According to PBE, the (100) surface of Si3C2Ge [Imm2] (8.1 Å film) has a computed band gap of 0.2 eV.